DFT results

When Ga₂BiS₄ (space group P4/nnc, #126) is calculated with r²SCAN, the maximum polar LO phonon wavenumber is 396 1/cm.

We ran r2SCAN+U on K2NiO2 (space group I4/mmm) (remark: without LO-TO splitting) and found that its highest optical phonon frequency at Γ is 832 1/cm.

We ran r2SCAN+SOC on In₂SeS₂ (space group P-3m1, #164) (remark: The undoped crystal's own electrons and holes change the coefficient by 10 μV/K or more up to 10¹⁸ per cm³ at 600 K and up to 10²⁰ at 900 K, and the second set's often at heavier doping and lower temperature too. Those values, of which some even have their sign reversed, hang on the gap, and on giving electrons and holes the same relaxation time. r2SCAN usually makes a gap too narrow. HSE06 gives these bands a gap of 1.02 eV) and found that its undoped Seebeck coefficient at 600 K is -337 uV/K and its undoped Seebeck coefficient at 900 K is -239 uV/K.

When LaB3O6 (space group C2/c) (at 300 K) is calculated with r²SCAN, the cubic anharmonicity of the forces at classical thermal amplitudes as a percentage of the harmonic term is 12, the percent 4-phonon contribution to τ⁻¹ of heat-carrying phonons is 12 and the percentage contribution of tunneling to thermal conductivity is 7.